First-principles data

| compound | system | functional | remark | result |
|---|---|---|---|---|
| an isolated pair of neutral Se and Cd atoms | lowest electronic state found, relative to the separate atoms | scalar-relativistic PBE0 | not checked against measurements | interaction potential at an internuclear distance of 1.3 Å 45.61 eV; interaction potential at an internuclear distance of 1.4 Å 29.19 eV; interaction potential at an internuclear distance of 1.5 Å 18.50 eV; interaction potential at an internuclear distance of 1.6 Å 11.44 eV; interaction potential at an internuclear distance of 1.8 Å 3.666 eV; interaction potential at an internuclear distance of 2 Å 0.404 eV |
| C–Ag pair (neutral atoms, isolated) | lowest-energy state found, with respect to the isolated atoms | scalar-relativistic PBE0 | not checked against measurements | interaction potential at an internuclear distance of 1.6 Å -0.072 eV; interaction potential at an internuclear distance of 1.8 Å -1.444 eV |
| an isolated pair of neutral Mo and Ba atoms | lowest electronic state found, relative to the separate atoms | scalar-relativistic ωB97M-V | not checked against measurements | interaction potential at an internuclear distance of 0.35 Å 8792.8 eV; interaction potential at an internuclear distance of 0.4 Å 6059.9 eV; interaction potential at an internuclear distance of 0.45 Å 4367.5 eV; interaction potential at an internuclear distance of 0.5 Å 3241.1 eV; interaction potential at an internuclear distance of 0.6 Å 1848.8 eV; interaction potential at an internuclear distance of 0.7 Å 1071.0 eV |
| Si–Se pair (neutral atoms, isolated) | lowest-energy state found, with respect to the isolated atoms | scalar-relativistic PBE0 | not checked against measurements | interaction potential at an internuclear distance of 1.1 Å 53.53 eV; interaction potential at an internuclear distance of 1.2 Å 34.15 eV; interaction potential at an internuclear distance of 1.3 Å 20.44 eV; interaction potential at an internuclear distance of 1.4 Å 10.88 eV; interaction potential at an internuclear distance of 1.5 Å 4.392 eV; interaction potential at an internuclear distance of 1.6 Å 0.116 eV |
| Al–Y pair (neutral atoms, isolated) | lowest-energy state found, with respect to the isolated atoms | scalar-relativistic PBE0 | not checked against measurements | interaction potential at an internuclear distance of 0.5 Å 1041.5 eV; interaction potential at an internuclear distance of 0.6 Å 583.7 eV; interaction potential at an internuclear distance of 0.7 Å 350.8 eV; interaction potential at an internuclear distance of 0.8 Å 227.5 eV; interaction potential at an internuclear distance of 0.9 Å 154.9 eV; interaction potential at an internuclear distance of 1 Å 106.7 eV |
| O–Rb pair (neutral atoms, isolated) | lowest-energy state found, with respect to the isolated atoms | scalar-relativistic Hartree-Fock | not checked against measurements | interaction potential at an internuclear distance of 0.15 Å 9850.3 eV; interaction potential at an internuclear distance of 0.2 Å 5733.2 eV; interaction potential at an internuclear distance of 0.25 Å 3699.6 eV; interaction potential at an internuclear distance of 0.3 Å 2449.3 eV; interaction potential at an internuclear distance of 0.35 Å 1671.3 eV; interaction potential at an internuclear distance of 0.4 Å 1176.5 eV |
| an isolated pair of neutral Ne and Cs atoms | lowest electronic state found, relative to the separate atoms | scalar-relativistic PBE0 | not checked against measurements | interaction potential at an internuclear distance of 1.2 Å 42.21 eV; interaction potential at an internuclear distance of 1.3 Å 29.59 eV; interaction potential at an internuclear distance of 1.4 Å 21.17 eV; interaction potential at an internuclear distance of 1.5 Å 15.28 eV; interaction potential at an internuclear distance of 1.6 Å 11.02 eV; interaction potential at an internuclear distance of 1.8 Å 5.622 eV |
| an isolated pair of neutral Na and Mn atoms | lowest electronic state found, relative to the separate atoms | scalar-relativistic ωB97M-V | not checked against measurements | interaction potential at an internuclear distance of 1.6 Å 5.823 eV; interaction potential at an internuclear distance of 1.8 Å 3.280 eV; interaction potential at an internuclear distance of 2 Å 1.973 eV; interaction potential at an internuclear distance of 2.2 Å 1.272 eV; interaction potential at an internuclear distance of 2.4 Å 0.629 eV; interaction potential at an internuclear distance of 2.6 Å 0.232 eV |
| Cu–Kr pair (neutral atoms, isolated) | lowest-energy state found, with respect to the isolated atoms | scalar-relativistic MP2 | not checked against measurements | interaction potential at an internuclear distance of 2.4 Å 0.286 eV; interaction potential at an internuclear distance of 2.6 Å 0.170 eV |
| H–He pair (neutral atoms, isolated) | lowest-energy state found, with respect to the isolated atoms | scalar-relativistic PBE0 | not checked against measurements | interaction potential at an internuclear distance of 2 Å 0.091 eV; interaction potential at an internuclear distance of 2.2 Å 0.046 eV |
| Ru–I pair (neutral atoms, isolated) | lowest-energy state found, with respect to the isolated atoms | scalar-relativistic PBE0 | not checked against measurements | interaction potential at an internuclear distance of 0.8 Å 651.2 eV; interaction potential at an internuclear distance of 0.9 Å 411.5 eV; interaction potential at an internuclear distance of 1 Å 266.8 eV; interaction potential at an internuclear distance of 1.1 Å 174.5 eV; interaction potential at an internuclear distance of 1.2 Å 113.7 eV; interaction potential at an internuclear distance of 1.3 Å 73.78 eV |
| an isolated pair of neutral Mn and Xe atoms | lowest electronic state found, relative to the separate atoms | scalar-relativistic ωB97M-V | not checked against measurements | interaction potential at an internuclear distance of 2.2 Å 2.687 eV; interaction potential at an internuclear distance of 2.4 Å 1.640 eV; interaction potential at an internuclear distance of 2.6 Å 1.039 eV; interaction potential at an internuclear distance of 2.8 Å 0.656 eV; interaction potential at an internuclear distance of 3 Å 0.402 eV; interaction potential at an internuclear distance of 3.25 Å 0.201 eV |
| Fe–Au pair (neutral atoms, isolated) | lowest-energy state found, with respect to the isolated atoms | scalar-relativistic LDA | not checked against measurements | interaction potential at an internuclear distance of 1.4 Å 22.68 eV; interaction potential at an internuclear distance of 1.5 Å 13.47 eV; interaction potential at an internuclear distance of 1.6 Å 7.279 eV; interaction potential at an internuclear distance of 1.8 Å 0.551 eV; interaction potential at an internuclear distance of 2 Å -2.071 eV; interaction potential at an internuclear distance of 2.2 Å -2.866 eV |
| Sc–Ir pair (neutral atoms, isolated) | lowest-energy state found, with respect to the isolated atoms | scalar-relativistic r2SCAN | not checked against measurements | interaction potential at an internuclear distance of 0.7 Å 667.7 eV; interaction potential at an internuclear distance of 0.8 Å 383.1 eV; interaction potential at an internuclear distance of 0.9 Å 224.1 eV |
| an isolated pair of neutral Zn atoms | lowest electronic state found, relative to the separate atoms | scalar-relativistic r2SCAN | not checked against measurements | interaction potential at an internuclear distance of 2 Å 1.364 eV; interaction potential at an internuclear distance of 2.2 Å 0.538 eV; interaction potential at an internuclear distance of 2.4 Å 0.167 eV; interaction potential at an internuclear distance of 2.6 Å 0.008 eV; interaction potential at an internuclear distance of 2.8 Å -0.050 eV |
| Sc–Ag pair (neutral atoms, isolated) | lowest-energy state found, with respect to the isolated atoms | scalar-relativistic LDA | not checked against measurements | interaction potential at an internuclear distance of 1.2 Å 49.76 eV; interaction potential at an internuclear distance of 1.3 Å 31.64 eV; interaction potential at an internuclear distance of 1.4 Å 19.90 eV; interaction potential at an internuclear distance of 1.5 Å 12.28 eV; interaction potential at an internuclear distance of 1.6 Å 7.279 eV; interaction potential at an internuclear distance of 1.8 Å 1.863 eV |
| Rb–Pt pair (neutral atoms, isolated) | lowest-energy state found, with respect to the isolated atoms | scalar-relativistic ωB97M-V | not checked against measurements | interaction potential at an internuclear distance of 0.8 Å 626.0 eV; interaction potential at an internuclear distance of 0.9 Å 382.4 eV; interaction potential at an internuclear distance of 1 Å 235.7 eV |
| an isolated pair of neutral Y and Ta atoms | lowest electronic state found, relative to the separate atoms | scalar-relativistic r2SCAN | not checked against measurements; lacks spin-orbit coupling, which matters here | interaction potential at an internuclear distance of 1.8 Å 2.939 eV; interaction potential at an internuclear distance of 2 Å -0.671 eV; interaction potential at an internuclear distance of 2.2 Å -1.910 eV |
| Li–C pair (neutral atoms, isolated) | lowest-energy state found, with respect to the isolated atoms | scalar-relativistic r2SCAN | not checked against measurements | interaction potential at an internuclear distance of 0.25 Å 341.6 eV; interaction potential at an internuclear distance of 0.3 Å 230.6 eV; interaction potential at an internuclear distance of 0.35 Å 159.7 eV; interaction potential at an internuclear distance of 0.4 Å 113.2 eV; interaction potential at an internuclear distance of 0.45 Å 82.15 eV; interaction potential at an internuclear distance of 0.5 Å 60.99 eV |
| O–In pair (neutral atoms, isolated) | lowest-energy state found, with respect to the isolated atoms | scalar-relativistic ωB97M-V | not checked against measurements | interaction potential at an internuclear distance of 1.8 Å -3.303 eV |
| Cl–Cr pair (neutral atoms, isolated) | lowest-energy state found, with respect to the isolated atoms | scalar-relativistic r2SCAN | not checked against measurements | interaction potential at an internuclear distance of 0.5 Å 842.0 eV; interaction potential at an internuclear distance of 0.6 Å 496.0 eV; interaction potential at an internuclear distance of 0.7 Å 299.0 eV; interaction potential at an internuclear distance of 0.8 Å 176.0 eV; interaction potential at an internuclear distance of 0.9 Å 106.1 eV; interaction potential at an internuclear distance of 1 Å 67.71 eV |
| Sb–Pt pair (neutral atoms, isolated) | lowest-energy state found, with respect to the isolated atoms | scalar-relativistic LDA | not checked against measurements; lacks spin-orbit coupling, which matters here | interaction potential at an internuclear distance of 2 Å -2.846 eV; interaction potential at an internuclear distance of 2.2 Å -4.590 eV |
| C–Pb pair (neutral atoms, isolated) | lowest-energy state found, with respect to the isolated atoms | scalar-relativistic r2SCAN | not checked against measurements; lacks spin-orbit coupling, which matters here | interaction potential at an internuclear distance of 1.4 Å 7.064 eV; interaction potential at an internuclear distance of 1.5 Å 3.168 eV; interaction potential at an internuclear distance of 1.6 Å 0.781 eV; interaction potential at an internuclear distance of 1.8 Å -2.011 eV; interaction potential at an internuclear distance of 2 Å -2.926 eV |
| Mg–Cu pair (neutral atoms, isolated) | lowest-energy state found, with respect to the isolated atoms | scalar-relativistic PBE0 | not checked against measurements | interaction potential at an internuclear distance of 1.6 Å 3.792 eV; interaction potential at an internuclear distance of 1.8 Å 1.156 eV; interaction potential at an internuclear distance of 2 Å -0.125 eV; interaction potential at an internuclear distance of 2.2 Å -0.692 eV |
| B–S pair (neutral atoms, isolated) | lowest-energy state found, with respect to the isolated atoms | scalar-relativistic r2SCAN | not checked against measurements | interaction potential at an internuclear distance of 0.07 Å 10362.3 eV; interaction potential at an internuclear distance of 0.1 Å 6153.9 eV; interaction potential at an internuclear distance of 0.125 Å 4331.3 eV; interaction potential at an internuclear distance of 0.15 Å 3209.6 eV; interaction potential at an internuclear distance of 0.2 Å 1957.6 eV; interaction potential at an internuclear distance of 0.25 Å 1291.0 eV |
| O–Ni pair (neutral atoms, isolated) | lowest-energy state found, with respect to the isolated atoms | scalar-relativistic PBE0 | not checked against measurements | interaction potential at an internuclear distance of 0.9 Å 39.83 eV; interaction potential at an internuclear distance of 1 Å 21.47 eV; interaction potential at an internuclear distance of 1.1 Å 10.13 eV; interaction potential at an internuclear distance of 1.2 Å 3.327 eV; interaction potential at an internuclear distance of 1.3 Å -0.547 eV; interaction potential at an internuclear distance of 1.4 Å -2.578 eV |
| an isolated pair of neutral Rb and Ta atoms | lowest electronic state found, relative to the separate atoms | scalar-relativistic MP2 | not checked against measurements; lacks spin-orbit coupling, which matters here; less sure, as one determinant describes the pair poorly | interaction potential at an internuclear distance of 2 Å 4.190 eV; interaction potential at an internuclear distance of 2.2 Å 2.062 eV |
| Li–Kr pair (neutral atoms, isolated) | lowest-energy state found, with respect to the isolated atoms | scalar-relativistic CCSD(T) | not checked against measurements | interaction potential at an internuclear distance of 2.4 Å 0.265 eV; interaction potential at an internuclear distance of 2.6 Å 0.179 eV; interaction potential at an internuclear distance of 2.8 Å 0.131 eV; interaction potential at an internuclear distance of 3 Å 0.099 eV; interaction potential at an internuclear distance of 3.25 Å 0.067 eV |
| Pd–W pair (neutral atoms, isolated) | lowest-energy state found, with respect to the isolated atoms | scalar-relativistic PBE0 | not checked against measurements; lacks spin-orbit coupling, which matters here | interaction potential at an internuclear distance of 1.1 Å 144.4 eV; interaction potential at an internuclear distance of 1.2 Å 88.64 eV; interaction potential at an internuclear distance of 1.3 Å 54.33 eV; interaction potential at an internuclear distance of 1.4 Å 32.88 eV; interaction potential at an internuclear distance of 1.5 Å 19.61 eV; interaction potential at an internuclear distance of 1.6 Å 11.44 eV |
| Sc–Ti pair (neutral atoms, isolated) | lowest-energy state found, with respect to the isolated atoms | scalar-relativistic CCSD(T) | not checked against measurements | interaction potential at an internuclear distance of 0.3 Å 3655.1 eV; interaction potential at an internuclear distance of 0.35 Å 2475.0 eV; interaction potential at an internuclear distance of 0.4 Å 1725.0 eV; interaction potential at an internuclear distance of 0.45 Å 1242.8 eV; interaction potential at an internuclear distance of 0.5 Å 924.7 eV; interaction potential at an internuclear distance of 0.6 Å 540.6 eV |
| Sc–Lu pair (neutral atoms, isolated) | lowest-energy state found, with respect to the isolated atoms | scalar-relativistic PBE0 | not checked against measurements | interaction potential at an internuclear distance of 1.3 Å 36.20 eV; interaction potential at an internuclear distance of 1.4 Å 23.75 eV; interaction potential at an internuclear distance of 1.5 Å 15.58 eV; interaction potential at an internuclear distance of 1.6 Å 10.25 eV; interaction potential at an internuclear distance of 1.8 Å 3.992 eV; interaction potential at an internuclear distance of 2 Å 1.406 eV |
| Ti–In pair (neutral atoms, isolated) | lowest-energy state found, with respect to the isolated atoms | scalar-relativistic MP2 | not checked against measurements | interaction potential at an internuclear distance of 2.2 Å 0.701 eV; interaction potential at an internuclear distance of 2.4 Å -0.017 eV |